First-principles data

## neutral P atom interacting with a neutral Au atom in vacuum, interaction energy as a fraction of the bare internuclear repulsion, lowest state identified
scalar-relativistic r²SCAN results
remark: not checked against measurements
V(r)/[Z₁Z₂e²/(4πε₀r)] at a separation of 0.25 Å: 0.160
V(r)/[Z₁Z₂e²/(4πε₀r)] at a separation of 0.3 Å: 0.123
V(r)/[Z₁Z₂e²/(4πε₀r)] at a separation of 0.35 Å: 0.0967
V(r)/[Z₁Z₂e²/(4πε₀r)] at a separation of 0.4 Å: 0.0768
V(r)/[Z₁Z₂e²/(4πε₀r)] at a separation of 0.45 Å: 0.0613
V(r)/[Z₁Z₂e²/(4πε₀r)] at a separation of 0.5 Å: 0.0493

## neutral Zr atom interacting with a neutral Mo atom in vacuum, interaction energy as a fraction of the bare internuclear repulsion, lowest state identified
scalar-relativistic r²SCAN results
remark: not checked against measurements
V(r)/[Z₁Z₂e²/(4πε₀r)] at a separation of 0.7 Å: 0.0238
V(r)/[Z₁Z₂e²/(4πε₀r)] at a separation of 0.8 Å: 0.0167
V(r)/[Z₁Z₂e²/(4πε₀r)] at a separation of 0.9 Å: 0.0114